Simulation summary

## reaction of RhH(CO)4 with SiH4 to form Rh(SiH3)(CO)4 and H2 in the gas phase
transition-state theory with Eckart tunneling on ωB97M-V//ωB97X-D3(BJ) results
remark: not checked against measurements
log10(k∞/k_coll) at 100 °C: -35.2
log10(k∞/k_coll) at 200 °C: -28.7
log10(k∞/k_coll) at 300 °C: -24.4
log10(k∞/k_coll) at 400 °C: -21.3

## gas-phase protolysis Ir(acac)(CO)2 + HI → IrI(CO)2 + Hacac, Hacac: acetylacetone (enol), acac: acetylacetonate
transition-state theory with Eckart tunneling on ωB97M-V//ωB97X-D3(BJ) results
remark: this method missed its lab check on rates
log10(k∞/k_coll) at 100 °C: -11.7
log10(k∞/k_coll) at 200 °C: -10.1
log10(k∞/k_coll) at 300 °C: -9.1
log10(k∞/k_coll) at 400 °C: -8.3